Simulation summary

Formula  Space group  Method  Result  measured
MgTe  P42/mnm  r2SCAN meta-GGA  density 3.579 g/cm³; mean distance to the nearest neighbour 2.782 Å; lattice constant a 7.794 Å; lattice constant c 4.641 Å; mean distance from the Te site to its 4 nearest neighbours 2.799 Å  MgTe (wurtzite, P63mc): density = 3.85 g/cm³
WNbTa2O6  R3  r2SCAN meta-GGA  density of states within about 0.4 eV of the Fermi level 0.570 states/eV per atom; highest zone-centre vibration of the computed cell 598.3 cm⁻¹  -